First-principles data

InGaZnO₄ in the amorphous state, Ga atom (bonded to 5 O; 3.62 Å from the defect) at an O vacancy (charge +2; the missing O was bonded to 2 In, 1 Ga and 1 Zn; nearest metals In at 2.3 Å, Zn at 2.4 Å, In at 2.5 Å, Ga at 2.8 Å and Zn at 3.3 Å) by HSE06 on r²SCAN geometries (remark: such values missed their lab check; a learned potential made the glass) -> quadrupole coupling C_Q of ⁷¹Ga -19.8 MHz